- NbNiSn (F-43m): HSE06 N(E) within ~0.4 eV of EF 0.762 states/eV per atom
- Ta3Nb2Fe (Cmmm): PBEsol formation energy per atom 0.0 eV/atom
- TaNiSi (No. 189): PBEsol N(E) within ~0.2 eV of EF 0.750 states/eV per atom, G_Hill 120.9 GPa, modulus of elasticity (Hill average) 308.4 GPa, elastic stiffness coefficient c11 369.5 GPa, elastic stiffness coefficient c12 145.5 GPa, elastic stiffness coefficient c13 172.2 GPa
- V2RhC (P63/mmc), (11-20) surface, 7.1 Å film: HSE06 calculated Eg 0.0 eV
- Mg2Nb2O7 (010) surface (No. 12), 13.1 Å thick film: vdW-DF-C09 calculated lowest direct bandgap 3.579 eV
- InGeTe3 (P-31m), sheet, 1 layer: HSE12 CBM depth below vacuum 4.1 eV
- Ni5In3Sn2 (110) surface (No. 63), 7.9 Å thick film: HISS N(E) within ~0.2 eV of EF 0.364 states/eV per atom
- NbPt2 (No. 71), Sb atom occupying a Pt lattice site (SbPt), 1/18 substitution: HSE06 N(E) within ~0.4 eV of EF 0.380 states/eV per atom